{"compound": "fourth intermediate in the aqueous cleavage of the Si-N bond of SiF3-NHCH3 (a cluster model of SiCN) by H3PO4", "system": "3 further explicit waters, etchant at 1 mol/L, associative path; at this point: adduct", "method": "B3LYP-D4/C-PCM", "Si-N distance (bond to the leaving group) [Å]": 1.948}
{"compound": "silicon nitride cluster model SiF3-NHSiH3 in the second intermediate state of its Si–N bond-breaking reaction with aqueous HF2⁻", "system": "4 further explicit waters, etchant at 1 mol/L, associative path; at this point: adduct", "method": "B3LYP-D4/C-PCM", "Si-N distance (bond to the leaving group) [Å]": 1.815}
{"compound": "the second transition state in the aqueous cleavage of the Si-N bond of Si(OH)3-NHSi(OH)3 (a cluster model of silicon nitride) by H3PO4", "system": "3 further explicit waters, etchant at 1 mol/L, associative path; at this point: H transfer", "method": "B3LYP-D4/C-PCM", "Si-N distance (bond to the leaving group) [Å]": 1.951, "magnitude of the imaginary frequency [cm-1]": 692}
{"compound": "first transition state for Si-N bond cleavage in the silicon nitride cluster model Si(OH)3-NH2 by H3PO4 in water", "system": "no further explicit waters, etchant at 1 mol/L, associative path; at this point: Si-O forms", "method": "B3LYP-D4/C-PCM", "Si-N distance (bond to the leaving group) [Å]": 1.826, "magnitude of the imaginary frequency [cm-1]": 58, "Si-O distance (forming bond) [Å]": 2.980, "angle between the forming bond and the bond to the leaving group [degrees]": 165}
{"compound": "fifth transition state in the aqueous cleavage of the Si-N bond of SiF2-NH in the ring SiF2NH(SiH2NH)3 (a cluster model of silicon nitride) by HF", "system": "3 further explicit waters, etchant at 1 mol/L, associative path; at this point: Si-N breaks", "method": "B3LYP-D4/C-PCM", "Si-N distance (bond to the leaving group) [Å]": 3.147, "magnitude of the imaginary frequency [cm-1]": 66}
{"compound": "second transition state (TS2) for breaking the Si-N bond of the Si3N4 model cluster Si(OH)3-NH2 with HF2⁻(aq)", "system": "2 further explicit waters, etchant at 1 mol/L, associative path; at this point: Si-N breaks", "method": "B3LYP-D4/C-PCM", "Si-N distance (bond to the leaving group) [Å]": 2.659, "magnitude of the imaginary frequency [cm-1]": 93}
{"compound": "second intermediate in the aqueous cleavage of the Si-N bond of Si(CH3)2(NH2)-NHSiH3 (a cluster model of SiCN) by HF with HCl", "system": "3 further explicit waters, etchant at 1 mol/L, its parts already together, associative path; at this point: adduct", "method": "B3LYP-D4/C-PCM", "Si-N distance (bond to the leaving group) [Å]": 1.988, "Si-F distance (new bond) [Å]": 1.670, "angle between the new bond and the bond to the leaving group [degrees]": 85}
{"compound": "fourth intermediate in the aqueous cleavage of the Si-N bond of Si(NH2)F2-N(SiH3)2 (a cluster model of silicon nitride) by HO2⁻ (keeping its O-O bond)", "system": "3 further explicit waters, etchant at 1 mol/L, associative path; at this point: adduct", "method": "B3LYP-D4/C-PCM", "Si-N distance (bond to the leaving group) [Å]": 1.824}
{"compound": "the second intermediate in the aqueous cleavage of the Si-N bond of SiF3-NHSiH3 (a cluster model of silicon nitride) by HF", "system": "4 further explicit waters, etchant at 1 mol/L, associative path; at this point: adduct", "method": "B3LYP-D4/C-PCM", "Si-N distance (bond to the leaving group) [Å]": 1.926}
{"compound": "intermediate in aqueous OH⁻ etching of the Si-N bond of Si(OH)3-NH2, a silicon nitride cluster model", "system": "6 further explicit waters, etchant at 1 mol/L, associative path; at this point: adduct", "method": "B3LYP-D4/C-PCM", "Si-N distance (bond to the leaving group) [Å]": 2.053}
{"compound": "the first transition state in the aqueous cleavage of the Si-N bond of Si(NH2)2(OH)-NH2 (a cluster model of silicon nitride) by two HF", "system": "3 further explicit waters, etchant at 1 mol/L, its parts already together, associative path; at this point: Si-F forms", "method": "B3LYP-D4/C-PCM", "Si-N distance (bond to the leaving group) [Å]": 1.846, "magnitude of the imaginary frequency [cm-1]": 100, "Si-F distance (forming bond) [Å]": 2.560, "angle between the forming bond and the bond to the leaving group [degrees]": 175}
{"compound": "third intermediate in the aqueous cleavage of the Si-N bond of Si(NH2)3-NHBH2 (a cluster model of SiBN) by water (helped by H3PO4)", "system": "3 further explicit waters, etchant at 1 mol/L, associative path; at this point: adduct", "method": "B3LYP-D4/C-PCM", "Si-N distance (bond to the leaving group) [Å]": 1.745, "Si-O distance (new bond) [Å]": 1.636, "angle between the new bond and the bond to the leaving group [degrees]": 125}
{"compound": "third intermediate in the aqueous cleavage of the Si-N bond of Si(NH2)2(OH)-N(SiH3)2 (a cluster model of silicon nitride) by two HF", "system": "3 further explicit waters, etchant at 1 mol/L, its parts already together, associative path; at this point: adduct", "method": "B3LYP-D4/C-PCM", "Si-N distance (bond to the leaving group) [Å]": 1.817}
{"compound": "second transition state (TS2) for breaking the Si-N bond of the Si3N4 model cluster Si(NHSiH3)(OH)2-NHSiH3 with H2PO4⁻(aq)", "system": "3 further explicit waters, etchant at 1 mol/L, associative path; at this point: Si-N breaks", "method": "B3LYP-D4/C-PCM", "Si-N distance (bond to the leaving group) [Å]": 2.678, "magnitude of the imaginary frequency [cm-1]": 82}
{"compound": "second intermediate in the aqueous cleavage of the Si-N bond of Si(CH3)(NH2)2-NHSiH3 (a cluster model of SiCN) by F⁻ with NH4⁺", "system": "3 further explicit waters, etchant at 1 mol/L, its parts already together, associative path; at this point: adduct", "method": "B3LYP-D4/C-PCM", "Si-N distance (bond to the leaving group) [Å]": 1.754, "Si-F distance (new bond) [Å]": 1.931, "angle between the new bond and the bond to the leaving group [degrees]": 84}
{"compound": "second transition state in the aqueous cleavage of the Si-N bond of Si(OPO(OH)2)(OH)2-NHSiH3 (a cluster model of nitride in phosphoric acid) by H3PO4 with H3O⁺", "system": "3 further explicit waters, etchant at 1 mol/L, its parts already together, associative path; at this point: Si-N breaks", "method": "B3LYP-D4/C-PCM", "Si-N distance (bond to the leaving group) [Å]": 2.641, "magnitude of the imaginary frequency [cm-1]": 100}